DFT results

When Sc2TcAg2 in #139 is calculated with r2SCAN, the ΔH_f is -0.27 eV/atom.

When HgF2·H2O in #8 is calculated with r²SCAN+rVV10, the ΔH_f is -1.31 eV/atom.

We ran r2SCAN on ThPt2Be2 in I4/mmm and found that its ΔH_f is -0.86 eV/atom.

When Li2CaCu2As2 in R-3m is calculated with r2SCAN, the ΔH_f is -0.76 eV/atom.

When Ca3SiO in P63/mmc is calculated with HSE06, the ΔH_f is -1.48 eV/atom.

When Ca5Zn3Ga3 in Amm2 is calculated with r²SCAN+rVV10, the ΔH_f is -0.41 eV/atom.

We ran r2SCAN on LiRhF4 in #65 and found that its ΔH_f is -2.26 eV/atom.

When RbNaMg2F6 in #26 is calculated with r2SCAN, the ΔH_f is -3.50 eV/atom.

We ran r2SCAN on NbIrSi in Pnma and found that its ΔH_f is -0.93 eV/atom.

When ScZr3N4 in Pm-3m is calculated with r2SCAN, the ΔH_f is -2.02 eV/atom.

We ran r2SCAN on HoCuPH in #129 and found that its ΔH_f is -0.94 eV/atom.

We ran r2SCAN on K2CuInP2 in #72 and found that its ΔH_f is -0.39 eV/atom.

When lithium borohydride (LiBH4) in #216 is calculated with r2SCAN, the ΔH_f is -0.26 eV/atom. In the lab, LiBH4 (Pnma) shows a formation enthalpy of -186.6 kJ/mol (298 K).

When Ba3O2Te in I4/mmm is calculated with r2SCAN, the ΔH_f is -2.55 eV/atom.

When Hg2SnBr6 in #12 is calculated with r²SCAN+rVV10, the ΔH_f is -0.59 eV/atom.

When In2NbS2 in #160 is calculated with r²SCAN+rVV10, the ΔH_f is -0.85 eV/atom.

When KHCl2 in #140 is calculated with r²SCAN+rVV10, the ΔH_f is -1.50 eV/atom.

When NaLi5As2 in P4/mmm is calculated with r2SCAN, the ΔH_f is -0.74 eV/atom.

We ran r2SCAN on LiSc2Ga in #225 and found that its ΔH_f is -0.37 eV/atom.

We ran r2SCAN on ScCoGa5 in #123 and found that its ΔH_f is -0.44 eV/atom.

We ran HSE06 on LiLaO(OH)2 in #11 and found that its ΔH_f is -2.19 eV/atom.

We ran r²SCAN+rVV10 on Tl4CdTe3 in #140 and found that its ΔH_f is -0.34 eV/atom.

We ran r²SCAN+rVV10 on Sr19Sn5Te24 in #6 and found that its ΔH_f is -1.66 eV/atom.

When LiAlSnSe4 in #82 is calculated with r2SCAN, the ΔH_f is -0.89 eV/atom.